DFT results

Task: estimate the HSE06 result for Ni6AlAs (space group P4/mmm).
Answer: calculated energy band gap 0.00 eV

Task: estimate the HSE06 result for LaLu3Se4F4 (space group Imm2).
Answer: calculated energy band gap 2.80 eV

Q: What does HISS give for HfZr3Pd2 (space group P4mm)?
A: The calculated energy band gap is 0.00 eV.

Task: estimate the PBEsol result for Sr2LaTaO6 (space group R-3).
Answer: calculated energy band gap 3.66 eV